Computed values

a-SiO₂ with 4.1 surface OH sites per nm², band of the rock of CH3 bonded to N (the 2nd highest in wavenumber of 4 such; one mode per cell) at the reacting site after the step O-H* + SiMe2(NMe2)2 → O-SiMe(NMe2)2* + CH4, cell area 1.5 nm² by r²SCAN+rVV10 (remark: one small patch, and a learned potential made the glass; the product may have lower forms) => participation of the named motion in the band 61 %